| Compound | System | Functional | Remark | Result |
|---|---|---|---|---|
| clean TiN(100) | inhibitor layer of phenol (bound by phenol → C6H5O* + ½ H2), in-plane cell area 1.78 nm² | r²SCAN+rVV10 | this method missed its lab check on layers' densities and losses; its electronic state is in doubt | differential reaction energy per molecule between coverages of 0 and 0.6 nm⁻² -1.96 eV |
| methylated amorphous SiO2 with 2.8 Si-CH3/nm² and 1.4 OH/nm² (model of SiOCH) | reaction O-[C3H9Si]* + Ir(MeCp)(chd) → O-Ir(chd)* + [C3H9Si]MeCp (Ir(MeCp)(chd) = (1,3-cyclohexadiene)(methylcyclopentadienyl)iridium) at a full inhibitor layer of (dimethylamino)trimethylsilane (bound by SiMe3(NMe2) + H* → SiC3H9* + C2H7N; 0.7 per nm²), 1.45 nm² slab cell, gas phase at 10 Pa | transition-state theory on rev-vdW-DF2//r²SCAN+rVV10 | not checked against measurements; a higher saddle may lie on the way; one patch of a glass that a learned potential made; the slab may have a lower form; with estimated vibrations | log10 of net reaction events per site per second at 150 °C, disregarding competing reactions -33.7; log10 of net reaction events per site per second at 250 °C, disregarding competing reactions -27.5; log10 of net reaction events per site per second at 350 °C, disregarding competing reactions -23.3 |
| amorphous Si2N2O surface terminated with 1.7 NH2, 3.4 OH and 3.4 NH groups per nm² | reaction O-H* + Hf(MeCp)2Me(OMe) → O-Hf(MeCp)2(OMe)* + CH4 (Hf(MeCp)2Me(OMe) = methoxo(methyl)bis(methylcyclopentadienyl)hafnium), in-plane cell area 1.18 nm² | ωB97M-V//r²SCAN+rVV10 | not checked against measurements; its edge-sharing tetrahedra may be unusually reactive; one patch of a glass that a learned potential made; the slab has a lower form | reaction energy from the separated reactants to the adsorbed products -2.54 eV; reaction energy from the separated reactants to the separated products -2.32 eV; E(separated products) − E(separated reactants), with the surface annealed -2.51 eV; byproduct desorption energy, E_des 0.22 eV |
| clean (010) surface of orthorhombic NiSi (Pnma, b < a and b < c) | reaction Hf(NMe2)4 → C8H23HfN4* + H* (by C-H scission; Hf(NMe2)4 = tetrakis(dimethylamido)hafnium) at a full inhibitor layer of aniline (bound by aniline → C6H6N* + H*; 2.7 per nm²), less one molecule per cell,, in-plane cell area 1.13 nm² | optB88-vdW//r²SCAN+rVV10 | not checked against measurements; the slab has a lower form | reaction energy from the separated reactants to the adsorbed products -0.35 eV |
| amorphous HfO2 with 6.7 OH/nm² | reaction O-H* + HfCl4 → O-HfCl3* + HCl at a full inhibitor layer of CF3C2H4SH (bound by CF3C2H4SH + OH* → C3H4SF3* + H2O; 3.3 per nm²), less one molecule per cell,, 1.19 nm² slab cell, gas phase at 10 Pa | transition-state theory on optB88-vdW//r²SCAN+rVV10 | not checked against measurements; one patch of a glass that a learned potential made; with estimated vibrations | Arrhenius activation energy of the reaction from the adsorbed state at 250 °C 0.78 eV; log10[k(250 °C)/s⁻¹] for the adsorbed precursor state reacting 5.6; log10 of the back-reaction rate constant in s⁻¹ at 250 °C 11.1; Arrhenius activation energy for desorption of the gaseous product at 250 °C 0.21 eV; base-10 logarithm of the product desorption rate constant in s⁻¹ at 250 °C 12.2; decadic logarithm of the reaction probability per incident molecule at 250 °C 0.0 |
| hydroxylated hexagonal La2O3(0001) (10.0 OH/nm²) | reaction Ru(tmm)(CO)3 → Ru(tmm)(CO)2* + CO (Ru(tmm)(CO)3 = tricarbonyl(trimethylenemethane)ruthenium), in-plane cell area 1.20 nm² | rev-vdW-DF2//r²SCAN+rVV10 | not checked against measurements; other bonds change too; the slab has a lower form; the surface has many forms, and lower ones may exist | reaction energy from the separated reactants to the adsorbed products 0.81 eV; reaction energy from the separated reactants to the separated products 0.92 eV; byproduct desorption energy, E_des 0.11 eV |
| Si(110), with one H on each top Si atom | reaction Si-H* + HfCp(NMe2)3 → Si-Hf(NMe2)3* + CpH (HfCp(NMe2)3 = (cyclopentadienyl)tris(dimethylamido)hafnium), 1.25 nm² cell | HSE06-D3(BJ)//r²SCAN+rVV10 | not checked against measurements; the gaseous product is hardly bound there | reaction energy from the separated reactants to the adsorbed products 1.35 eV |
| bare Mo(110) | MoCl5 adsorbed on a full inhibitor layer of pinacolborane (bound by HBpin → BC6H12O2* + ½ H2; 2.6 per nm²), less one molecule per cell,, 1.54 nm² cell | transition-state theory on r²SCAN+rVV10 | not checked against measurements; with estimated vibrations | base-10 logarithm of the rate constant for desorption of the intact molecule in s⁻¹ at 250 °C -51.9; base-10 logarithm of the rate constant for desorption of the intact molecule in s⁻¹ at 400 °C -36.3; base-10 logarithm of the rate constant for desorption of the intact molecule in s⁻¹ at 550 °C -26.4 |
| amorphous InGaZnO4 with 6.9 OH/nm² | reaction O-H* + MoF6 → O-MoF5* + HF (with that O pulled off the surface in the product's settled form), in-plane cell area 1.16 nm² | rev-vdW-DF2//r²SCAN+rVV10 | r2SCAN+rVV10 missed its lab check on barriers; a lower, reacted state exists; includes a rearrangement of the surface; one patch of a glass that a learned potential made; other bonds change too; the slab has a lower form | ΔE‡ (from the adsorbed state) 1.02 eV |
| amorphous Al2O3 with 7.2 OH per nm² | reaction O-[C8H11O2Si]* + MoCl5 → O-MoCl4* + [C8H11O2Si]Cl at a full inhibitor layer of trimethoxy(phenyl)silane (bound by SiPh(OMe)3 + H* → SiC8H11O2* + CH4O; 1.8 per nm²), 1.11 nm² cell, gas at 10 Pa | transition-state theory on rev-vdW-DF2//r²SCAN+rVV10 | not checked against measurements; a product has no bond to the surface, and might desorb; an unconfirmed saddle; one patch of a glass that a learned potential made; the slab has a lower form; with estimated vibrations | log10 of the back-reaction rate constant in s⁻¹ at 400 °C 5.0 |
| amorphous WO3 with 4.1 OH·nm⁻² representing the native oxide on tungsten, following the surface reaction O-H* + MoCl5 → O-MoCl4* + HCl | H2 adsorbed, in-plane cell area 1.46 nm² | r²SCAN+rVV10 | one patch of a glass that a learned potential made; the precursor's own reaction is doubtful | closest approach of the molecule's H to any surface Cl atom 3.25 Å; net Bader charge on the adsorbed molecule 0.00 e |
| clean (111) facet of Cu | reaction Ru(EtCp)2 → Ru(EtCp)* + EtCp* (Ru(EtCp)2 = bis(ethylcyclopentadienyl)ruthenium) at a full inhibitor layer of 1,3-diisopropylimidazol-2-ylidene (bound by IiPr → IiPr*; 1.3 per nm²), less one molecule per cell,, 1.48 nm² slab cell, gas phase at 10 Pa | transition-state theory on optB88-vdW//r²SCAN+rVV10 | not checked against measurements; with estimated vibrations | Arrhenius activation energy of the reaction from the adsorbed state at 250 °C 2.13 eV; log10[k(250 °C)/s⁻¹] for the adsorbed precursor state reacting -6.7; log10 of the back-reaction rate constant in s⁻¹ at 250 °C -0.7; decadic logarithm of the reaction probability per incident molecule at 250 °C -13.0 |